## Ge₂SiN₄ (Cc), -1.5% (001) biaxial strain
r²SCAN results
remark: doubtful
harmonic mean of the directional hole effective masses: 1.367 m₀